Simulation summary

PdAu6 (space group No. 166), (0001) surface | the study of adsorption in HSE06 (starting from r2SCAN's structures) | HSE06 ΔE_ads(H) 0.126 eV | CO adsorption energy (HSE06) -0.77 eV | HSE06 adsorption energy of H relative to that of CO 0.90 eV
ZrNbW (space group No. 74), (011) surface | the study of adsorption in HSE06 (starting from r2SCAN's structures) | HSE06 ΔE_ads(H) -1.27 eV
Mo5B6 (space group No. 65), (131) surface | the study of adsorption in HSE06 (starting from r2SCAN's structures) | HSE06 ΔE_ads(H) -0.40 eV
AgSbTe (space group C2/m), (100) surface | the study of adsorption in HSE06 (starting from r2SCAN+rVV10's structures) | HSE06 ΔE_ads(H) 0.79 eV | HSE06 ΔE_ads(Cl) 0.18 eV | HSE06 adsorption energy difference ΔE_H* − ΔE_Cl* 0.61 eV
MgCN2 (space group R-3m), (11-20) surface, slab: large | the study of adsorption in HSE06 (starting from r2SCAN's structures) | HSE06 ΔE_ads(H) 1.53 eV
LiLa2FeO6 (space group No. 148), (0001) surface | the study of adsorption in HSE06 (starting from r2SCAN's structures) | HSE06 ΔE_ads(H) -2.00 eV
Cr5SiB2 (space group No. 140), (001) surface | the study of adsorption in HSE06 (starting from r2SCAN's structures) | HSE06 ΔE_ads(H) -0.40 eV | HSE06 ΔE_ads(N) -1.78 eV | HSE06 adsorption energy difference ΔE_H* − ΔE_N* 1.38 eV
Zr4ZnGa3 (space group Pmm2), (001) surface | the study of adsorption in HSE06 (starting from r2SCAN's structures) (remark: on one of two sides that nearly tie) | HSE06 ΔE_ads(H) -0.72 eV | HSE06 adsorption energy difference ΔE_H* − ΔE_N* 1.19 eV